DFT results

Q: What does DFT-PBEsol give for wurtzite InSb (P63mc) (-4.5% biaxial strain in the (0001) plane, other dimensions held) (remark: doubtful: two programs disagree under PBEsol)?
A: The energy relative to the unstrained cell is 50.92 meV/atom.

Q: What does WC give for tetragonal ordered Ge$_{0.125}$Si$_{0.875}$ (P$\bar{4}$m2) (-4.5% strain applied along the [001] axis)?
A: The energy relative to the unstrained cell is 14.20 meV/atom and the uniaxial stress, positive in tension is -4.598 GPa.